Within DFT (r2SCAN), a Zn atom (bonded to 5 O; 3.39 Å from the defect) at interstitial H (charge -1; as H on metal; nearest metals In at 1.9 Å, Ga at 2.0 Å, Zn at 2.6 Å, Ga at 3.1 Å and Zn at 3.4 Å) in amorphous-phase InGaZnO4 (remark: such values missed their lab check; a learned potential made the glass; usually not the lowest form at this charge) is found to have a QCC C_Q for Zn-67 of 20.1 MHz and an EFG asymmetry parameter η of 0.11.
The reaction HfI4 → HfI3* + I* at a full inhibitor layer of butanethiol (bound by BuSH → C4H9S* + ½ H2; 5.7 per nm²), less one molecule per cell, on clean Ru(0001) (1.57 nm² cell) was studied in rev-vdW-DF2//r²SCAN+rVV10 (remark: not checked against measurements; the top may be a constrained point on the way into the layer), where its ΔETS (vs. separated reactants) equals 2.43 eV and its increase in TS energy caused by the inhibitor, relative to the uninhibited surface, each at its best site equals 7.36 eV.
B substituting for Si in 3C-carborundum [F-43m] (charge -1, no free-carrier scattering, 1e20 defects/cm³) was studied in r²SCAN + T-matrix and Boltzmann transport (remark: this method missed its lab check on dopants that give free carriers; the defect's scattering is probably a little low), where its loss of lattice thermal conductivity (LTC) at 300 K equals 17 % and its additional thermal resistivity at 300 K equals 0.42 m K/kW.
Within HSE06-D3//r²SCAN+rVV10, PH3 adsorbed on α-cristobalite SiO2(101) with 4.9 Si-CH3 per nm² (coverage 0.61 per nm², intact) (remark: not checked against measurements) is found to have an energy of adsorption, negative when adsorption is favorable of -0.23 eV.
the aqueous cleavage of the Ga-O bond of Ga(OH)2(H2O)-OIn(OH)2(H2O) (a cluster model of an oxide of In, Ga, Zn or Sn, such as IGZO or ITO) by HF2⁻ (3 further explicit waters, etchant at 1 mol/L, a path on which the metal first binds the new group) was studied in PBE0-D3(BJ)/SMD//B3LYP-D4 (remark: this method missed its lab check; rough, as its top isn't a saddle; the metal has fewer neighbors than in many solids, so may react far more easily than its film; the metal may hold too few waters; ωB97M-V's barriers on metals are below measured ones; forms with a further bridge, which can be much lower, were left out), where its free energy of activation ΔG_act (25 °C, max. rise from reactants or any prior minimum) equals 17.0 kJ mol⁻¹ and its log10(k_Eyring/s⁻¹) per bond at 25 °C with 1 mol/L etchant equals 9.8.
Within ωB97M(2)//PBE0-D3(BJ), the gas-phase reaction Ga(allyl) → Ga + allyl (remark: not checked against measurements) is found to have a bond dissociation enthalpy (BDE) at 298 K of 227.0 kJ mol⁻¹.
Within r²SCAN + Landauer transport, Cu substituting for Al at the Σ3 (111)[1-10] symmetric tilt grain boundary in CsCl-type NiAl (1.76 solute atoms per nm²) (remark: this method missed its lab check on pure metals' clean boundaries; the solute hardly binds there; the solute's site lies off the boundary plane; may not be converged) is found to have a segregation-induced change in GB specific resistance of 0.092 fΩ m², a specific resistance (resistance × area) of 0.792 fΩ m², a mean reflection coefficient for electrons of 46.1 % and a ballistic Landauer conductance per unit area of 0.5825 ×10¹⁵ S/m².
Randomly placed interstitial H atoms in MoSi2 [I4/mmm] (3.2 per 100 lattice sites) was studied in DFT-PBEsol, where its g(EF), electronic density of states per atom at the Fermi level equals 0.12 states/(eV atom).
Mn on a lattice site in elemental silicon-I (charge 0, spin 3/2, about C3v symmetry, nucleus: Si with 3 Si at 2.33 to 2.34 Å and 1 Mn at 2.42 Å, 2.42 Å from the atom with the most spin) was studied in DD-PBE0 on HSE06 geometries (remark: may be spin-contaminated; the isotropic part lacks core polarization), where its isotropic part of the ²⁹Si hyperfine tensor equals 14.9 MHz and its anisotropic part b of the silicon-29 hyperfine interaction (where A∥ = a + 2b) equals -1.79 MHz.
Within r²SCAN-D4/SMD//B3LYP-D4, Si-O scission by HF(aq) in Si(OH)3-OGa(OH)2(H2O) (Ga silicate cluster) (3 further explicit waters, etchant at 1 mol/L, associative path) (remark: this method missed its lab check; includes the metal's uptake of water; the metal may hold too few waters; forms with a further bridge, which can be much lower, were left out) is found to have a Gibbs free energy of the reactant complex relative to the separated reactants at 25 °C of -21.0 kJ mol⁻¹, a ΔG‡(TS1) vs. separated reactants (Si–F formation, 25 °C) of 18.6 kJ mol⁻¹, a Gibbs free energy of the first intermediate (adduct) relative to the separated reactants at 25 °C of 14.6 kJ mol⁻¹, a G(TS2, 2 H transfers) − G(separated reactants) at 25 °C of 23.8 kJ mol⁻¹, a G(INT2, adduct) − G(separated reactants) at 25 °C of -5.8 kJ mol⁻¹ and a ΔG(separated reactants → Si-O cleavage TS3) at 25 °C of 12.2 kJ mol⁻¹.
The reaction Al(PMe3)* + 3 F* → Al vacancy + AlF3(PMe3)(g) at a top Al atom (originally bonded to 5 F) on amorphous AlF3 (1.39 nm² cell) was studied in RPBE//r²SCAN+rVV10 (remark: not checked against measurements; a state may be metastable; one site of one small amorphous model), where its energy cost of releasing the etch product from the surface into the gas phase equals 1.72 eV.
Within transition-state theory on RPBE//r²SCAN+rVV10, the reaction SiH4(g) → SiH3* + H* (dissociative adsorption; SiH3 goes to the As atom and H to the Al atom) at two bonded surface atoms (bare Al and bare As) on clean AlAs(110) surface (1.36 nm² cell) (remark: r2SCAN+rVV10 missed its lab check on barriers) is found to have a base-10 logarithm of the forward reaction rate (s⁻¹ per vacant site) for the gaseous reactant at 1 Torr and 400 °C of -5.0, a base-10 logarithm of the forward reaction rate (s⁻¹ per vacant site) for the gaseous reactant at 1 Torr and 550 °C of -3.6 and a base-10 logarithm of the forward reaction rate (s⁻¹ per vacant site) for the gaseous reactant at 1 Torr and 700 °C of -2.7.